Within HSE06, the H-H pair (H_i–H_i) in corundum (aluminium oxide) (charge -1, spin 1/2, about C1 symmetry, nucleus: O with 4 Al at 1.88 to 1.98 Å and 1 H at 2.01 Å, 2.01 Å from the atom with the most spin) (remark: this charge is never the stable one) is found to have a l = 1 component of the spin population in the atom's PAW sphere of 0.045 electrons.